| Compound | Space group | Case | Method | Remark | Result |
|---|---|---|---|---|---|
| gallium(III) nitride | - | P at the N position next to Ca at the Ga position, charge 0, C3v symmetry, atom: the defect's P, with 3 Ga and 1 Ca as neighbours | DFT-r2SCAN | - | on-site IFC along the stiffest principal axis (rest of the lattice fixed) 20.2 eV/Å²; on-site force constant along the intermediate principal axis (all other atoms fixed) 19.9 eV/Å²; minimum principal value of the onsite force-constant tensor Φ_ii (all other atoms clamped) 11.5 eV/Å² |
| clean RuAl(110) surface | - | C atom (bonded to 2 C and O, and to Ru of the surface; one of 2 alike) of intact adsorbed acetylacetone (enol), at a coverage of 1.00/nm² | r2SCAN ΔSCF on r2SCAN+rVV10 geometries | not checked against measurements | core-level C 1s binding-energy shift (relative to C bonded to O and 2 C in gaseous Hacac, C-O 1.25 Å, C-C 1.43 to 1.50 Å, after adding the adsorbate-free surface's work function) -2.24 eV; initial-state part of the C 1s shift (relative to C bonded to O and 2 C in gaseous Hacac, C-O 1.25 Å, C-C 1.43 to 1.50 Å, after adding the adsorbate-free surface's work function) 0.78 eV; final-state (screening) part of the C 1s shift (relative to C bonded to O and 2 C in gaseous Hacac, C-O 1.25 Å, C-C 1.43 to 1.50 Å, after adding the adsorbate-free surface's work function) -3.02 eV |
| bare Ir(111) | - | band of the antisymmetric Mo-F stretch of F bonded to Ir and Mo (one mode per cell) at the reacting site after the step MoF6 → MoF5* + F*, 1.0 nm² cell | rev-vdW-DF2 | the product may have lower forms | mean bond distance of the stretching bonds 2.145 angstrom |
| Ru-doped Σ3 (112)[1-10] symmetric tilt grain boundary in bcc W | - | solute swapped for a W atom 1.4 Å from the plane of the boundary, one per 0.74 nm² of boundary area | DFT-r2SCAN | this method missed its lab check | segregation energy relative to a substitutional site in bulk W (negative = favorable segregation) -0.63 eV |
| bulk AlP (F-43m) in which Cd substitutes for 6.25% of the Al (N_Cd = 1.5×10²¹ cm⁻³) | - | neutral dopants arranged periodically, fixed undoped r2SCAN cell, without spin-orbit interaction | DFT-r2SCAN | not checked against measurements; the mass is rough, as the band is strongly mixed | folding-corrected band slope dE/dk at the Fermi surface relative to the undoped band's 0.94 |
| amorphous Ga-Zn oxide (Ga:Zn = 1:5) | - | Zn atom (bonded to 3 O; to 4 O without the defect; 2.73 Å from the defect) at interstitial H (charge -1; as a hydroxyl; nearest metals Zn at 2.2 Å, Zn at 2.3 Å, Zn at 2.3 Å, Zn at 2.4 Å and Zn at 2.5 Å) | DFT-r2SCAN | such values missed their lab check; a learned potential made the glass; it may ionize in a larger cell; metals trap two of the electrons, and in HSE06 such forms are almost never as stable as charge +1 | C_Q(⁶⁷Zn) 23.1 MHz; electric field gradient asymmetry parameter 0.81 |
| α-cristobalite SiO2(101) surface with a single-silanol density of 4.9 nm⁻² | - | reaction O-V(NMe2)3* + H2O → O-V(NMe2)2(OH)* + HNMe2 (co-reactant's ligand exchange; following O-H* + V(NMe2)4 → O-V(NMe2)3* + HNMe2; the grafted V is bonded to one O of the surface), lateral cell area of 1.63 nm² | transition-state theory on r2SCAN+rVV10 | this method missed its lab check on barriers; the products lie above the transition state; the reference surface isn't in its lowest form; the reference surface relaxed to a lower form | base-10 logarithm of the per-site rate (s⁻¹, per free site) of barrier crossing from the gas at 1 Torr and 200 °C 4.3; base-10 logarithm of the per-site rate (s⁻¹, per free site) of barrier crossing from the gas at 1 Torr and 300 °C 3.7; base-10 logarithm of the per-site rate (s⁻¹, per free site) of barrier crossing from the gas at 1 Torr and 400 °C 3.3; log10 of the rate constant in s⁻¹ from the adsorbed state at 100 °C 8.9; log10 of the rate constant in s⁻¹ from the adsorbed state at 200 °C 9.6; log10 of the rate constant in s⁻¹ from the adsorbed state at 300 °C 10.0 |
| bare β-Mo2N-type tetragonal W2N(001) | - | ordered monolayer of the thiol C10H5F17S (R-SH → RS* + ½ H2, R = 1H,1H,2H,2H-perfluorodecyl), molecular coverage 2.18 nm⁻², 2 per periodic cell | optB88-vdW on rev-vdW-DF2 geometries | not checked against measurements; the uncoated surface has a lower, rebuilt form | reaction energy per molecule relative to the uncoated surface and gas-phase molecules (negative = favorable) -3.20 eV |
| uncovered (110) surface of TiO2 with the rutile structure | - | ordered monolayer of the carboxylic acid C13H10O2 (R-COOH → RCOO* + H*, R = biphenyl-4-yl, H* on a surface anion), molecular coverage 3.49 nm⁻², 2 per periodic cell | optB88-vdW on rev-vdW-DF2 geometries | this kind of calculation missed its lab check; sensitive to the slab's thickness; such changes were mostly too negative | coating-induced vacuum level shift without band bending -1.74 eV |
| tetragonal titanium aluminide | No. 123 | freestanding 1.28-nm-diameter nanowire oriented along the [100] direction, hkl of the 4-atom cell, Al16Ti16 repeat unit (32 atoms), 300 K, longitudinal conduction | RPBE on rescaled r2SCAN geometries | not checked against measurements | ballistic quantum conductance at ΔE_F = -0.2 eV 4.76 G₀; ballistic quantum conductance at ΔE_F = -0.1 eV 5.14 G₀; ballistic quantum conductance at ΔE_F = +0.1 eV 3.76 G₀; ballistic quantum conductance at ΔE_F = +0.2 eV 5.30 G₀ |
| tetragonal barium titanium oxide | No. 99 | tetragonal perovskite, sheared along [101] on the (010) plane, otherwise stress-free | DFT-PBEsol | in r2SCAN the structure is unstable, or nearly so, even before it's strained; the structure may change to another form before the highest stress | shear stress based on instantaneous area at a shear strain γ of 15.8% 10.6 GPa; shear stress based on instantaneous area at a shear strain γ of 17.5% 10.6 GPa; shear stress based on instantaneous area at a shear strain γ of 21% 9.94 GPa |
| gas-phase reaction Ru(cymene) + C6H5OH → RuH(OC6H5)(cymene) | - | second reactant: a molecular model of a phenolic hydroxyl; surface modeled: an oxidised carbon mask, or a resist; cymene: p-cymene | ωB97X-D3(BJ) (ωB97X-V for some structures) | another of the model's groups binds in the highest saddle, which may lie too low | activation entropy ΔS‡ at 298 K and 1 bar (triplet pathway, relative to isolated reactants) -200.1 J/(mol K); zero-point energy contribution to the activation enthalpy relative to the separated reactants on the triplet pathway -11.1 kJ mol⁻¹ |